Simulation summary

[r2SCAN+rVV10] Mg/Ti co-substituted wurtzite GaN with cation-site fractions of 16.7% Mg and 16.7% Ti, (0001) growth plane, +2% biaxial strain, disorder represented by a single quasi-random Ga32Mg8Ti8N48 supercell: (Z*11 + Z*22)/2 of Ga, mean, with axis 3 along c = 2.75 e, average cc component of the Born effective charge tensor of Ga = 2.86 e, (Z*11 + Z*22)/2 of Mg, mean, with axis 3 along c = 1.91 e, average cc component of the Born effective charge tensor of Mg = 2.12 e, (Z*11 + Z*22)/2 of Ti, mean, with axis 3 along c = 3.49 e, average cc component of the Born effective charge tensor of Ti = 3.90 e